[r²SCAN] rhombohedral InGa3P2As2 in No. 160: lowest zone-centre optic mode frequency (negative when imaginary) = 44.80 cm⁻¹, κl,avg (300 K) = 20.48 W m⁻¹ K⁻¹, phonon thermal conductivity perpendicular to the c-axis at room temperature = 23.27 W m⁻¹ K⁻¹, κl,avg (300 K, no isotope scattering) = 20.83 W m⁻¹ K⁻¹
[LAK] orthorhombic Sc2TaRu3Si3 in No. 38: DOS within ~0.2 eV of EF = 0.408 states/eV per atom
[MACE-MPA-0 (machine-learned potential)] orthorhombic MgCd2O3 in No. 71: E_form = -1.65 eV per atom
[N12] W4Nb3Mo in Cm, +1.5% biaxial strain in the (001) plane: DOS within ~0.2 eV of EF = 0.512 states/eV per atom, strain energy per atom = 7.102 meV atom⁻¹, average in-plane stress (σxx + σyy)/2 (tensile > 0) = 5.108 GPa
[HSE06] fluorite-type PtSn2, ε_biax = -2.4% in the (110) plane: DOS within ~0.2 eV of EF = 0.272 states/eV per atom, Fermi-surface average of vF = 10.05 10⁵ m/s, strain energy per atom = 11.46 meV atom⁻¹, average in-plane stress (σxx + σyy)/2 (tensile > 0) = -3.674 GPa
[PBEsol] orthorhombic HgBe4Se4Te in No. 44: average electron effective mass = 0.23 m_0
[r²SCAN] tetragonal AgPtNiZn in No. 119, constrained to the MgPtNiZn lattice: total magnetic moment per atom = 0.03 μ_B/atom
[LDA] rhombohedral Ga3AlP2As2 in No. 160, ε_biax = +2% in the (11-20) plane: calculated lowest direct band-gap energy E_dir = 0.746 eV